Sr2LaNbN4 (Pmn2_1, orthorhombic) by DFT-r2SCAN -> gap slope with pressure -12.4 meV/GPa, computed gap slope with log volume 0.97 eV, hydrostatic bulk modulus 77.7 GPa